We ran r2SCAN on Nb3Mo2B12 [R-3m, rhombohedral] and found that its modulus of elasticity in shear is 219 GPa and its tensile modulus is 522 GPa.
We ran r2SCAN on Tb4HfAl15 [R-3m] and found that its calculated density is 5.42 g/cm^3, its formation energy with respect to competing phases is 38 meV per atom and its D(EF) is 0.26 per eV per atom.